[SevenNet-0 (machine-learned potential)] BaLaCu2Bi2 [P-3m1]: heat of formation = -0.6 eV/atom
[DFT (r2SCAN)] KBiF4 [I41/amd]: electron effective mass m* = 1.14 m₀
[TM] Sc2GaAlN4 [No. 10] (remark: doubtful): electron effective mass m* = 0.42 m₀
[DFT (r2SCAN)] MoNi3Al2 [No. 123]: DOS within ~0.2 eV of EF = 0.641 states/eV per atom
[DFT (PBEsol)] CaNi4O8 [No. 166], (0001) plane strained biaxially by +1.5%, remaining dimensions unchanged: DOS within ~0.4 eV of EF = 0.577 states/eV per atom, electron spin polarization in an energy window around EF = 28.00 %, largest local spin magnetic moment μ_spin = 1.329 μ_B, E_strain = 4.968 meV atom⁻¹, ⟨σ∥⟩ (tension positive) = 4.649 GPa
[LAK] BaPdGa3 [No. 107]: calculated band gap = 0.0 eV
[LDA (VWN)] TiCo2Pt [No. 123], -1.5% biaxial strain parallel to (001): net spin moment = 0.4 μ_B/atom
[DFT (LDA)] Si2CGe [No. 122], (001) plane strained biaxially by -2.25%, remaining dimensions unchanged: E_strain = 15.72 meV atom⁻¹, ⟨σ∥⟩ (tension positive) = -7.996 GPa